Task: estimate the GFN1-xTB (tight binding) result for Al6PAs5 in Pm (biaxial ε_∥ = -3%, (001) plane).
Answer: total energy per atom referenced to zero strain 17.59 meV/atom and average in-plane stress (tensile positive) -4.537 GPa

Task: estimate the rigid-ion Morse (force field) result for diopside (CaMgSi2O6) in C2/c (+1% biaxial strain in the (001) plane).
Answer: total energy per atom referenced to zero strain 1.293 meV/atom and average in-plane stress (tensile positive) 1.766 GPa

Task: estimate the MACE-MPA-0 (machine-learned potential) result for Ti2SrBaO6 in Pm (+2.4% biaxial strain in (100), no Poisson relaxation).
Answer: total energy per atom referenced to zero strain 12.29 meV/atom and average in-plane stress (tensile positive) 5.794 GPa

Q: What does PBE+D3 give for chalcopyrite AgGaS2 in I-42d (+3% biaxial strain in the (001) plane, other dimensions held)?
A: The total energy per atom referenced to zero strain is 16.11 meV/atom and the average in-plane stress (tensile positive) is 3.910 GPa.

Task: estimate the PBE+D2 result for α-MgCl2 (biaxial ε_∥ = -1.2%, (0001) plane).
Answer: total energy per atom referenced to zero strain 1.759 meV/atom and average in-plane stress (tensile positive) -1.056 GPa

Q: What does CHGNet 0.3.0 (machine-learned potential) give for RbC8 in P6/mmm (biaxial ε_∥ = -3%, (0001) plane)?
A: The total energy per atom referenced to zero strain is 46.92 meV/atom and the average in-plane stress (tensile positive) is -17.68 GPa.

Q: What does PBE+D4 give for monoclinic Li2CO3 (biaxial ε_∥ = -0.75%, (100) plane)?
A: The total energy per atom referenced to zero strain is 0.357 meV/atom and the average in-plane stress (tensile positive) is -0.769 GPa.

Task: estimate the PET-OMAD-S (machine-learned potential) result for WMoN2 in Pmm2 (+3% biaxial strain in the (001) plane, other dimensions held).
Answer: total energy per atom referenced to zero strain 42.66 meV/atom and average in-plane stress (tensile positive) 21.46 GPa

Task: estimate the PBEsol+D3(BJ) result for GaIn3N4 in Pm (biaxial ε_∥ = -1%, (001) plane).
Answer: total energy per atom referenced to zero strain 2.062 meV/atom and average in-plane stress (tensile positive) -2.318 GPa

Q: What does PBEsol give for anatase-type ZrO2 (+3% [001] uniaxial strain, lateral dimensions fixed)?
A: The total energy per atom referenced to zero strain is 8.011 meV/atom and the σ (uniaxial, tension positive) is 6.340 GPa.

Q: What does MACE-MPA-0 (machine-learned potential) give for CoFeMn2 in P4/mmm ([001] axis strained uniaxially by -1%)?
A: The total energy per atom referenced to zero strain is 0.532 meV/atom and the σ (uniaxial, tension positive) is -1.506 GPa.

Task: estimate the PBEsol result for ZnBaCO3F2 in P63/m (biaxial ε_∥ = -1.5%, (10-10) plane).
Answer: total energy per atom referenced to zero strain 2.323 meV/atom and average in-plane stress (tensile positive) -1.739 GPa

Task: estimate the MACE-MPA-0 (machine-learned potential) result for AlGaSc2O6 in Cm ([010] axis strained uniaxially by -2%).
Answer: total energy per atom referenced to zero strain 3.858 meV/atom and σ (uniaxial, tension positive) -5.510 GPa

Q: What does MACE-MPA-0 (machine-learned potential) give for GaIn3Sb4 in Cm (-1.5% biaxial strain in (001), no Poisson relaxation)?
A: The total energy per atom referenced to zero strain is 4.883 meV/atom and the average in-plane stress (tensile positive) is -1.567 GPa.

Q: What does r²SCAN give for Hf8N5 in P-4m2 (+3.6% [001] uniaxial strain, lateral dimensions fixed) (remark: doubtful)?
A: The total energy per atom referenced to zero strain is 18.32 meV/atom.

Q: What does PET-OMat-S (machine-learned potential) give for SnPb2SSe2 in Immm ([100] axis strained uniaxially by +1.5%)?
A: The total energy per atom referenced to zero strain is 0.878 meV/atom and the σ (uniaxial, tension positive) is 0.671 GPa.

Q: What does PBE give for Ru4Ge3Sn in R3 (biaxial ε_∥ = +0.8%, (0001) plane)?
A: The total energy per atom referenced to zero strain is 1.933 meV/atom and the average in-plane stress (tensile positive) is 2.495 GPa.

Task: estimate the PBEsol result for AlInCu2O4 in P-3m1 (biaxial ε_∥ = -2%, (10-10) plane).
Answer: total energy per atom referenced to zero strain 10.25 meV/atom and average in-plane stress (tensile positive) -7.080 GPa

Task: estimate the SevenNet-l3i5+D3(BJ) (machine-learned potential) result for ZrLi8O6 in R-3 ([11-20]–[1-100] shear strain: +1.8%).
Answer: total energy per atom referenced to zero strain 0.511 meV/atom and shear stress σ_s 1.032 GPa

Q: What does MACE-MPA-0 (machine-learned potential) give for MnMg3Te4 in P-4m2 (biaxial ε_∥ = +1.5%, (001) plane)?
A: The total energy per atom referenced to zero strain is 1.735 meV/atom and the average in-plane stress (tensile positive) is 0.538 GPa.

Q: What does PET-OMat-S (machine-learned potential) give for MoW in Amm2 (+1.5% [010] uniaxial strain, lateral dimensions fixed)?
A: The total energy per atom referenced to zero strain is 4.982 meV/atom and the σ (uniaxial, tension positive) is 6.625 GPa.

Task: estimate the PBEsol result for ilmenite-type LiAsO3 in R-3 (-1.6% biaxial strain in the (0001) plane).
Answer: total energy per atom referenced to zero strain 7.041 meV/atom and average in-plane stress (tensile positive) -6.953 GPa

Task: estimate the PET-OMat-S (machine-learned potential) result for NaFeMnO4 in Imma (+1.5% uniaxial strain along [001], other dimensions held).
Answer: total energy per atom referenced to zero strain 1.301 meV/atom and σ (uniaxial, tension positive) 2.395 GPa

Q: What does PBEsol give for WMoSi4 in P2 (+1.6% biaxial strain in the (010) plane)?
A: The total energy per atom referenced to zero strain is 10.48 meV/atom and the average in-plane stress (tensile positive) is 7.785 GPa.